ordered Hf0.5Zr0.5NbO4 (Amm2), +2% (001) biaxial strain, out-of-plane dimension fixed by r2SCAN meta-GGA => mean nearest-neighbour (NN) spacing 2.063 angstrom, minimum distance from Hf to its nearest neighbors 2.063 angstrom, distance from Hf to its farthest first-shell neighbor 2.429 angstrom
ordered Cd0.5Zn0.5O (P3m1), +4.5% (0001) biaxial strain, out-of-plane dimension fixed by r2SCAN meta-GGA => mean nearest-neighbour (NN) spacing 2.089 angstrom, minimum distance from Zn to its nearest neighbors 1.985 angstrom, distance from Zn to its farthest first-shell neighbor 2.121 angstrom
2H-SnS2 (P-3m1), +1.8% [1-100]/[0001] shear strain by PBE+D3(BJ) => mean nearest-neighbour (NN) spacing 2.578 angstrom, minimum distance from S to its nearest neighbors 2.578 angstrom, distance from S to its farthest first-shell neighbor 2.584 angstrom
ordered Sn0.5Si0.5O2 (Cc), +1.8% [010]/[001] shear strain by GGA-PBE => mean nearest-neighbour (NN) spacing 1.685 angstrom, minimum distance from Si to its nearest neighbors 1.619 angstrom, distance from Si to its farthest first-shell neighbor 1.650 angstrom
HfTaS3Se (P3m1), -2.25% axial strain along [1-100] at fixed cross-section by PBE+D3(BJ) => mean nearest-neighbour (NN) spacing 2.508 angstrom, minimum distance from Hf to its nearest neighbors 2.503 angstrom, distance from Hf to its farthest first-shell neighbor 2.518 angstrom
Sc3SbTe6, isolated sheet by GGA-PBEsol => mean nearest-neighbour (NN) spacing 2.853 angstrom, separation of the outermost nuclei along the surface normal 6.998 angstrom, lattice parameter a 4.107 angstrom, b lattice parameter 7.162 angstrom, ⟨dNN⟩ (Sc site, 6-fold coordination) 2.917 angstrom
SrCu2B2O6 (I4/mcm), +3% (100) biaxial strain, out-of-plane dimension fixed by GGA-PBE (remark: not the ground state) => mean nearest-neighbour (NN) spacing 1.613 angstrom, minimum distance from Cu to its nearest neighbors 1.954 angstrom, distance from Cu to its farthest first-shell neighbor 2.013 angstrom
NiAs2 (Pa-3), fixed PtAs2 cell by GGA-PBE => mean nearest-neighbour (NN) spacing 2.520 angstrom, ⟨dNN⟩ (Ni site, 6-fold coordination) 2.520 angstrom
ordered W0.5Mo0.5O3 (Pm), +2.4% axial strain along [010] at fixed cross-section by rVV10 => mean nearest-neighbour (NN) spacing 1.800 angstrom, minimum distance from Mo to its nearest neighbors 1.685 angstrom, distance from Mo to its farthest first-shell neighbor 2.129 angstrom
CuInI4 (P-3m1), +2.4% biaxial strain in the (0001) plane, other dimensions held by PBE+D3(BJ) => mean nearest-neighbour (NN) spacing 2.964 angstrom, minimum distance from Cu to its nearest neighbors 2.842 angstrom, distance from Cu to its farthest first-shell neighbor 2.844 angstrom
Au3Ag3Sn2 (P-6m2), fixed Au3Cu3Sn2 cell by GGA-PBEsol => mean nearest-neighbour (NN) spacing 2.741 angstrom, ⟨dNN⟩ (Ag site, 12-fold coordination) 2.871 angstrom
TiSi (Cmmm), +1.6% axial strain along [001] at fixed cross-section by GGA-PBEsol => mean nearest-neighbour (NN) spacing 2.639 angstrom, minimum distance from Si to its nearest neighbors 2.639 angstrom, distance from Si to its farthest first-shell neighbor 2.820 angstrom
thiospinel ZnCr2S4, -2.4% (001) biaxial strain, out-of-plane dimension fixed by GGA-PBE => mean nearest-neighbour (NN) spacing 2.324 angstrom, minimum distance from Cr to its nearest neighbors 2.371 angstrom, distance from Cr to its farthest first-shell neighbor 2.384 angstrom
Hf5Al2C3 (R-3m), -3.6% (0001) biaxial strain, out-of-plane dimension fixed by GGA-PBE => mean nearest-neighbour (NN) spacing 2.363 angstrom, minimum distance from C to its nearest neighbors 2.189 angstrom, distance from C to its farthest first-shell neighbor 2.296 angstrom
ordered Ru2Si0.5Ge0.5 (P-6m2), fixed Co4SiGe cell by GGA-PBE => mean nearest-neighbour (NN) spacing 2.335 angstrom, d_avg (Ru site to first-shell neighbours) 2.536 angstrom
Nb3TiN4 (P-6m2), -3% (0001) biaxial strain, out-of-plane dimension fixed by GGA-PBE => mean nearest-neighbour (NN) spacing 2.167 angstrom, minimum distance from Ti to its nearest neighbors 2.141 angstrom, distance from Ti to its farthest first-shell neighbor 2.141 angstrom
TiSiC2 (R3m), +2% biaxial strain in the (0001) plane, other dimensions held by GGA-PBEsol => mean nearest-neighbour (NN) spacing 1.949 angstrom, minimum distance from Ti to its nearest neighbors 2.015 angstrom, distance from Ti to its farthest first-shell neighbor 2.079 angstrom
FeCoPdAu (Pmmm), fixed FeCoPdNi cell by GGA-PBEsol => mean nearest-neighbour (NN) spacing 2.531 angstrom, ⟨dNN⟩ (Au site, 12-fold coordination) 2.560 angstrom
Co2NiAl (I4/mmm), +2.25% shear strain between [100] and [001] by GGA-PBEsol => mean nearest-neighbour (NN) spacing 2.465 angstrom, minimum distance from Ni to its nearest neighbors 2.465 angstrom, distance from Ni to its farthest first-shell neighbor 2.523 angstrom
HfSiO4 (Cmmm), +1.5% axial strain along [001] at fixed cross-section by GGA-PBE => mean nearest-neighbour (NN) spacing 1.872 angstrom, minimum distance from Hf to its nearest neighbors 2.058 angstrom, distance from Hf to its farthest first-shell neighbor 2.108 angstrom
PbTiO3 (Amm2), on the lattice of PbZrO3 by r2SCAN meta-GGA => mean nearest-neighbour (NN) spacing 1.973 angstrom, ⟨dNN⟩ (Ti site, 6-fold coordination) 2.119 angstrom
CsTiOSe (Pmm2), fixed RbTiOSe cell by GGA-PBEsol => mean nearest-neighbour (NN) spacing 2.268 angstrom, ⟨dNN⟩ (Cs site, 2-fold coordination) 2.837 angstrom
Mg6ZnO7 (R-3m), +2.4% (0001) biaxial strain, out-of-plane dimension fixed by GGA-PBE => mean nearest-neighbour (NN) spacing 2.160 angstrom, minimum distance from Mg to its nearest neighbors 2.145 angstrom, distance from Mg to its farthest first-shell neighbor 2.164 angstrom
La2SbO2 (I4/mmm), fixed La2BiO2 cell by r2SCAN meta-GGA => mean nearest-neighbour (NN) spacing 2.642 angstrom, ⟨dNN⟩ (Sb site, 20-fold coordination) 3.936 angstrom
ordered Sn0.875Si0.125 (P3m1), +1.5% (0001) biaxial strain, out-of-plane dimension fixed by r2SCAN meta-GGA => mean nearest-neighbour (NN) spacing 2.780 angstrom, minimum distance from Si to its nearest neighbors 2.646 angstrom, distance from Si to its farthest first-shell neighbor 2.763 angstrom
ordered InTe0.5S0.5 (Fmmm), +1.2% [100]/[010] shear strain by DFT-LDA => mean nearest-neighbour (NN) spacing 2.775 angstrom, minimum distance from Te to its nearest neighbors 2.790 angstrom, distance from Te to its farthest first-shell neighbor 2.791 angstrom
ReMoO5 (Cc), +2% (100) biaxial strain, out-of-plane dimension fixed by GGA-PBE => mean nearest-neighbour (NN) spacing 1.908 angstrom, minimum distance from Re to its nearest neighbors 1.866 angstrom, distance from Re to its farthest first-shell neighbor 2.095 angstrom
NiPd (P-6m2), on the lattice of NiCu by GGA-PBEsol => mean nearest-neighbour (NN) spacing 2.467 angstrom, ⟨dNN⟩ (Pd site, 12-fold coordination) 2.481 angstrom
GeSc2SeTe3, sheet, +0.5% biaxial strain in its plane by rev-vdW-DF2 => mean nearest-neighbour (NN) spacing 2.789 angstrom, separation of the outermost nuclei along the surface normal 10.97 angstrom, minimum distance from Te to its nearest neighbors 2.784 angstrom, distance from Te to its farthest first-shell neighbor 3.033 angstrom
YCu (Pnma), fixed YNi cell by GGA-PBEsol => mean nearest-neighbour (NN) spacing 2.670 angstrom, ⟨dNN⟩ (Cu site, 2-fold coordination) 2.488 angstrom
1T-TiSe2 (P-3m1), +3% biaxial strain in the (0001) plane, other dimensions held by PBE+D3(BJ) => mean nearest-neighbour (NN) spacing 2.566 angstrom, minimum distance from Se to its nearest neighbors 2.566 angstrom, distance from Se to its farthest first-shell neighbor 2.566 angstrom
Ti4Nb4C5 (Cm), +3.6% (001) biaxial strain, out-of-plane dimension fixed by GGA-PBEsol => mean nearest-neighbour (NN) spacing 2.153 angstrom, minimum distance from Ti to its nearest neighbors 2.123 angstrom, distance from Ti to its farthest first-shell neighbor 2.220 angstrom